Calculated properties

We ran LAK on a sheet of Al4TeSeS2 (remark: doubtful) and found that its electron affinity is 3.6 eV.

When Ge1 O4 Sn2 Zn1 (Cm) (under biaxial strain of +2.4% in the (100) plane, other dimensions fixed) is calculated with MACE-MPA-0 (machine-learned potential), the strain energy is 7.973 meV per atom and the average in-plane stress (tensile positive) is 2.976 GPa.